When vanadium replacing Ti in rhombohedral TiAg3F7 (R3m, #160) (1-in-4 replacement) is calculated with optB88-vdW (remark: doubtful: it includes the strain energy of another functional's geometry), the energy of substitution is 3.06 eV.
When orthorhombic GaSBr (Pmn21, #31) is calculated with DFT (LDA), the enthalpy of formation is -1.01 eV/atom.
When B substituting for C in Ti3TaC (C2/m) (1 in 6) is calculated with PET-MAD-S 1.6 (machine-learned potential), the energy of substitution is 1.57 eV.
When tetragonal Zn8Au10TiHf (I4/mmm, #139) is calculated with DFT-r2SCAN, the enthalpy of formation is -0.30 eV/atom.